Crystal & Space group & System & Theory & Remark & Result \\
\hline
monoclinic zirconia & No. 14 & substitutional Ti impurity at the Zr site, charge +1, spin 1/2, about C1 symmetry & HSE06 & a lower, rearranged state exists & summed spin population Σρ(O) 1.06 electrons; summed spin population Σρ(Ti) -0.03 electrons; summed spin population Σρ(Zr) -0.03 electrons \\
wurtzite zinc oxide & No. 186 & substitutional P impurity at the O site, charge 0, spin 1/2, about C1 symmetry & DD-PBE0 on HSE06 geometries & - & summed spin population Σρ(O) 0.26 electrons; summed spin population Σρ(P) 0.54 electrons; summed spin population Σρ(Zn) 0.20 electrons \\
α-quartz SiO2 & P3221 & Sn on Si's site next to interstitial O, charge +1, spin 1/2, about C1 symmetry & r2SCAN on HSE06 geometries & - & summed spin population Σρ(O) 1.00 electrons; summed spin population Σρ(Si) 0.00 electrons; summed spin population Σρ(Sn) 0.00 electrons \\
cubic Y2O3 & Ia-3 & vacancy of Y, charge +1, spin 1, on the Y site with 6 O at a mean 2.28 Å, about C1 symmetry & PBEsol on HSE06 geometries & the state is in doubt & summed spin population Σρ(O) 2.02 electrons; summed spin population Σρ(Y) -0.02 electrons \\
anatase (titanium dioxide) & - & substitutional Y impurity at the Ti site, charge +1, spin 1, about D2d symmetry & PBEsol on HSE06 geometries & a lower, rearranged state exists & summed spin population Σρ(O) 2.10 electrons; summed spin population Σρ(Ti) -0.09 electrons; summed spin population Σρ(Y) 0.00 electrons \\
tetragonal strontium titanate & No. 140 & oxygen–titanium divacancy (V_O–V_Ti), charge -1, spin 1/2, on the O site with 4 Sr and 2 Ti at a mean 2.49 Å, about C1 symmetry & DD-PBE0 on HSE06 geometries & this charge is never the stable one; some of the distortion may be the host's own & summed spin population Σρ(O) 1.05 electrons; summed spin population Σρ(Sr) -0.01 electrons; summed spin population Σρ(Ti) -0.04 electrons \\